| Compound | Symmetry | Case | Theory | Remark | Result |
|---|---|---|---|---|---|
| overlayer of Al$_2$O$_3$ on (001)-oriented In$_{0.5}$Ga$_{0.5}$As terminated by arsenic atoms | - | As atom (bonded to 1 Ga at 2.45 Å, 1 Al at 2.66 Å and 1 In at 2.67 Å; 1.6 Å from the defect's centre; 0.7 Å into the In0.5Ga0.5As from the interface) at an As dangling bond (backed by one Al, one Ga and one In) with added F (charge -1; spin moment 1 μB; 0.3 Å into the In0.5Ga0.5As from the interface) in a stack | r2SCAN ΔSCF on HSE06 geometries | atoms' shifts narrowly missed their lab check; one small model of the interface; the alloy is an ordered stand-in; the mean of any spin-split line; the passivant doesn't stay bonded at the defect; the defect has rebonded away from its first site | E$_B$(As 3d) − ⟨E$_B$⟩(As 3d inside defect-free In$_{0.5}$Ga$_{0.5}$As) -0.72 eV |
| zinc-blende GaAs | F-43m | As on Ga's site next to Mg on Ga's site, charge -1, atom: As with 4 As at 2.50 to 2.62 Å, part of the defect | HSE06 ΔSCF on r2SCAN geometries | such values missed their lab check; one k-point can split like atoms by about 0.3 eV | ΔBE(As 3d) vs. defect-free bulk 0.59 eV |